ωB97M-V/SMD//B3LYP-D4 predicts that the first saddle point on the reaction path for Sc–N bond rupture by HF in water-solvated ScF₂(H₂O)-NHSc(OH)₂(H₂O) (cluster model for ScN) (3 further explicit waters, etchant at 1 mol/L, a path on which the metal first binds the new group; at this point: Sc-F forms) has a Wiberg bond order (WBO) of the scandium–nitrogen bond to the leaving group of 0.44, an IAO atomic charge at the Sc centre of 1.47 e, an IAO charge on the leaving N of -1.02 e and a forming-bond Sc–F Wiberg index of 0.10.